First-principles data

Within PBEsol, a neutral In vacancy (5-fold site) in BaMgIn3 in I4mm (25-atom cell, from the pure elements) is found to have a formation energy E_f of 1.31 eV.
Within PET-MAD-S 1.6+D3(BJ) (machine-learned potential), a neutral Te vacancy (site 2 of 7) in HgZn6Te7 in P1 (28-atom cell, from the pure elements) is found to have a formation energy E_f of 3.51 eV.